Ra2PmSbO6 (Fm-3m)
functional: DFT (r2SCAN)
electron effective mass for density of states calculations: 0.34 mₑ
effective density of states at the conduction band edge at 300 K: 5.1e+18 per cm³
energy distance from the lowest conduction band to the next: 1.12 eV
effective mass of a hole (m*$_h$): 2.7 mₑ
m$_{dh}$*: 11 mₑ
N$_v$ at 300 K: 8.9e+20 per cm³

Cr2Rh6Ir (C2/m)
functional: DFT (r2SCAN)
average QTAIM atomic volume of Cr: 9.6 Å³
average QTAIM atomic volume of Rh: 14.6 Å³
average QTAIM atomic volume of Ir: 16.3 Å³